First-principles data

| crystal | symmetry | method | result |
|---|---|---|---|
| Sc4ZrN2 | C2/m | r²SCAN | decomposition energy ΔEd (compound minus competing phases) 20 meV per atom; density of states at the Fermi energy 0.53 per eV per atom |
| Co₃(AsO₄)₂ | R3̄m, No. 166 | r2SCAN+U | compression modulus 152 GPa |